{"formula": "fluorite-type PtGa2", "sg": "Fm-3m", "case": "Co_Pt center, on 1 of 8 sublattice sites", "xc": "DFT (PBEsol)", "remark": "doubtful", "density of states within about 0.4 eV of the Fermi level [states/eV per atom]": 0.452}
{"formula": "WTi4C5", "sg": "R-3m", "case": "S substituting for C (site 2 of 3), 20% S", "xc": "DFT (PBEsol)", "density of states within about 0.4 eV of the Fermi level [states/eV per atom]": 0.460}
{"formula": "Cu3AsSe4", "sg": "I-42m", "case": "Zn_Cu center (site 2 of 2), doped with 16.7% zinc", "xc": "SCAN", "density of states within about 0.4 eV of the Fermi level [states/eV per atom]": 0.350}
{"formula": "Ta2WMo2", "sg": "I4mm", "xc": "DFT (PBEsol)", "density of states within about 0.4 eV of the Fermi level [states/eV per atom]": 0.512, "shear modulus (Hill average) [GPa]": 108.9, "Young's modulus (Hill average) [GPa]": 287.1, "elastic constant C11 [GPa]": 454.0, "elastic constant C12 [GPa]": 162.4, "elastic constant C13 [GPa]": 172.1}
{"formula": "ordered Zr0.75Ti0.25Re2", "sg": "P3m1", "xc": "AM05", "density of states within about 0.4 eV of the Fermi level [states/eV per atom]": 0.997}
{"formula": "TiNbRu4Al2", "sg": "P4/mmm", "case": "Ga_Al center (site 1 of 2), on 1 of 8 sublattice sites", "xc": "r2SCAN+rVV10", "density of states within about 0.4 eV of the Fermi level [states/eV per atom]": 0.610}
{"formula": "ordered Sn0.1Ge0.9", "sg": "R3m", "case": "Ga_Sn center, on 1 of 4 sublattice sites", "xc": "GFN1-xTB (tight binding)", "density of states within about 0.4 eV of the Fermi level [states/eV per atom]": 0.109}
{"formula": "W2MoCrN4", "sg": "Cm", "xc": "RPBE", "density of states within about 0.4 eV of the Fermi level [states/eV per atom]": 0.551, "spin polarisation near the Fermi level [%]": 18.73, "largest spin moment on one atom [μB]": 1.600}